DFT results

## 4H-SiC, beryllium-sulfur pair (Be_Si–S_C), 4H polytype, charge +1, spin 1/2, on the hexagonal site of Si and the quasi-cubic site of C, about C1 symmetry, nucleus: Si with 4 C at 1.87 to 1.89 Å, 1.87 Å from the atom with the most spin, the higher in isotropic coupling's size of 2 such
hybrid DFT (HSE06) results
remark: the isotropic part lacks core polarization
isotropic part of the ²⁹Si hyperfine tensor: 25.8 MHz
²⁹Si dipolar hyperfine coupling T (A∥ = a_iso + 2T): -0.79 MHz